Within r2SCAN, tetragonal Zr₂TcTl (#123) is found to have an average QTAIM atomic volume of Zr of 15.4 Å³, an average QTAIM atomic volume of Tc of 23.0 Å³ and an average QTAIM atomic volume of Tl of 27.3 Å³.

Ti5InSb2 (I4/mcm) was studied in r2SCAN, where its average QTAIM atomic volume of Ti equals 13.1 Å³, its average QTAIM atomic volume of In equals 25.1 Å³ and its average QTAIM atomic volume of Sb equals 29.1 Å³.